First-principles data

compound & space group & theory & remark & result \\
\hline
TiGeO4 & I-4m2 & r2SCAN & signs depend on the cell's orientation & d15 coefficient -2.3 pC/N; d31 coefficient -2.8 pC/N \\
low-temperature argyrodite Li$_6$AsS$_5$I & - & r2SCAN & signs depend on the cell's orientation & d31 coefficient -5.3 pC/N; d32 coefficient -3.0 pC/N; d33 coefficient 7.7 pC/N; d35 coefficient -1.8 pC/N \\
BaMoO$_3$ & C222$_1$ & r2SCAN+U and PBEsol+U & signs depend on the cell's orientation & d14 coefficient 2.1 pC/N; d25 coefficient 7.9 pC/N; d36 coefficient 1.7 pC/N \\
Cu2ZnSiSe2S2 & C2 & r2SCAN & signs depend on the cell's orientation & d14 coefficient 0.0 pC/N; d16 coefficient 0.8 pC/N; d21 coefficient 0.6 pC/N; d22 coefficient 0.2 pC/N; d23 coefficient -0.6 pC/N; d25 coefficient -0.2 pC/N \\
Cu$_3$TaTe$_2$Se$_2$ & Cmm2 & r2SCAN+rVV10 and r2SCAN & signs depend on the cell's orientation & d15 coefficient 4.5 pC/N; d24 coefficient -5.6 pC/N; d31 coefficient 0.8 pC/N; d32 coefficient -2.8 pC/N; d33 coefficient 0.2 pC/N \\
CdZn$_3$O$_4$ & P3m1 & r2SCAN & signs depend on the cell's orientation & d15 coefficient -27.7 pC/N; d22 coefficient 2.5 pC/N; d31 coefficient -5.9 pC/N; d33 coefficient 10.9 pC/N \\
BaTiTeO$_6$ & P312 & r2SCAN & signs depend on the cell's orientation & d14 coefficient -0.3 pC/N; d22 coefficient -0.8 pC/N \\
La$_3$Au$_3$Sb$_4$ & I$\bar{4}$3d & r2SCAN+rVV10 and r2SCAN & signs depend on the cell's orientation & d14 coefficient -10.1 pC/N \\
BaAl2GeS6 & P1 & r2SCAN & signs depend on the cell's orientation & d31 coefficient -1.1 pC/N; d32 coefficient -1.3 pC/N; d33 coefficient 7.3 pC/N; d34 coefficient 12.2 pC/N; d35 coefficient -6.6 pC/N; d36 coefficient 8.1 pC/N \\
YIn(AsO$_4$)$_2$ & I$\bar{4}$m2 & r2SCAN & signs depend on the cell's orientation & d15 coefficient 1.0 pC/N; d31 coefficient 0.2 pC/N \\
Ba5(BO3)3Cl & C2221 & r2SCAN & signs depend on the cell's orientation & d14 coefficient -1.4 pC/N; d25 coefficient -11.6 pC/N; d36 coefficient 7.3 pC/N \\
La$_3$AgSnSe$_7$ & P6$_3$ & r2SCAN+rVV10 and r2SCAN & signs depend on the cell's orientation & d14 coefficient 1.9 pC/N; d15 coefficient 5.6 pC/N; d31 coefficient 10.2 pC/N; d33 coefficient -20.4 pC/N \\
doubly ordered perovskite NaYNiWO$_6$ & - & r2SCAN+U and HSE06 & signs depend on the cell's orientation & d34 coefficient 6.8 pC/N; d36 coefficient 0.0 pC/N \\
Be$_2$Si$_2$AsP$_3$ & C2 & r2SCAN & signs depend on the cell's orientation & d34 coefficient -1.4 pC/N; d36 coefficient -1.3 pC/N \\
Ca$_4$Bi$_6$O$_{13}$ & Amm2 & r2SCAN & signs depend on the cell's orientation & d15 coefficient -0.3 pC/N; d24 coefficient -14.8 pC/N; d31 coefficient 8.3 pC/N; d32 coefficient -12.4 pC/N; d33 coefficient -3.4 pC/N \\
melilite-type Eu$_2$MgSi$_2$O$_7$ & - & PBEsol+U & signs depend on the cell's orientation & d14 coefficient 1.4 pC/N; d36 coefficient -2.9 pC/N \\
ZnIn2Te3S & P1 & r2SCAN+rVV10 and r2SCAN & signs depend on the cell's orientation & d31 coefficient 2.9 pC/N; d32 coefficient -0.7 pC/N; d33 coefficient -2.1 pC/N; d34 coefficient 1.0 pC/N; d35 coefficient 0.7 pC/N; d36 coefficient 6.4 pC/N \\
half-Heusler ErAuSn & - & r2SCAN & signs depend on the cell's orientation & d14 coefficient 7.1 pC/N \\
Mg$_3$SeS$_2$ & Cc & r2SCAN & signs depend on the cell's orientation & d11 coefficient 3.8 pC/N; d12 coefficient -3.8 pC/N; d13 coefficient 0.0 pC/N; d15 coefficient 5.2 pC/N; d24 coefficient 5.4 pC/N; d26 coefficient -7.5 pC/N \\
CdS & R3m & r2SCAN+rVV10 and r2SCAN & signs depend on the cell's orientation & d15 coefficient -13.7 pC/N; d22 coefficient -2.8 pC/N; d31 coefficient -4.8 pC/N; d33 coefficient 9.5 pC/N \\
Ca$_2$BiSbO$_6$ & R3 & r2SCAN & signs depend on the cell's orientation & d11 coefficient 2.0 pC/N; d14 coefficient 4.2 pC/N; d15 coefficient 14.3 pC/N; d22 coefficient 1.3 pC/N; d31 coefficient -5.8 pC/N; d33 coefficient 25.2 pC/N \\
HfZrSi$_2$O$_8$ & I$\bar{4}$m2 & r2SCAN & signs depend on the cell's orientation & d15 coefficient 0.2 pC/N; d31 coefficient 0.0 pC/N \\
Ca$_4$BiAsO & I4mm & r2SCAN & signs depend on the cell's orientation & d15 coefficient -0.5 pC/N; d31 coefficient -1.9 pC/N; d33 coefficient 9.0 pC/N \\
MgInAlF6 & P312 & r2SCAN & signs depend on the cell's orientation & d14 coefficient 2.6 pC/N; d22 coefficient -5.2 pC/N \\
AgAlTeS & Cc & r2SCAN+rVV10 and r2SCAN & signs depend on the cell's orientation & d31 coefficient -0.8 pC/N; d32 coefficient 0.9 pC/N; d33 coefficient 0.4 pC/N; d35 coefficient 2.7 pC/N \\
AgInSiS$_4$ & I$\bar{4}$ & r2SCAN & signs depend on the cell's orientation & d14 coefficient -9.6 pC/N; d15 coefficient -5.3 pC/N; d31 coefficient 3.0 pC/N; d36 coefficient -17.7 pC/N \\
CdGa$_4$P$_4$S & R3m & r2SCAN & signs depend on the cell's orientation & d15 coefficient -0.7 pC/N; d22 coefficient 0.5 pC/N; d31 coefficient 0.0 pC/N; d33 coefficient 0.0 pC/N \\
SbB$_2$O$_4$F & P3$_2$ & r2SCAN & signs depend on the cell's orientation & d11 coefficient -1.0 pC/N; d14 coefficient -4.1 pC/N; d15 coefficient 14.5 pC/N; d22 coefficient -4.4 pC/N; d31 coefficient 1.8 pC/N; d33 coefficient 4.0 pC/N \\
Cu3PSe2S2 & Pmn21 & r2SCAN & signs depend on the cell's orientation & d15 coefficient -2.2 pC/N; d24 coefficient 1.1 pC/N; d31 coefficient 0.3 pC/N; d32 coefficient 1.1 pC/N; d33 coefficient -1.8 pC/N \\
CaInGaF6 & P312 & r2SCAN & signs depend on the cell's orientation & d14 coefficient 33.2 pC/N; d22 coefficient -44.6 pC/N \\
ZnInGaTe$_2$Se$_2$ & P1 & r2SCAN+rVV10 and r2SCAN & signs depend on the cell's orientation & d21 coefficient -0.4 pC/N; d22 coefficient 0.5 pC/N; d23 coefficient 0.1 pC/N; d24 coefficient 1.8 pC/N; d25 coefficient 3.6 pC/N; d26 coefficient -0.6 pC/N \\
MgMn$_2$Si$_4$O$_{12}$ & C2 & r2SCAN+U and HSE06 & signs depend on the cell's orientation & d14 coefficient -0.4 pC/N; d16 coefficient 2.2 pC/N; d21 coefficient 1.0 pC/N; d22 coefficient 1.7 pC/N; d23 coefficient -0.7 pC/N; d25 coefficient -2.1 pC/N \\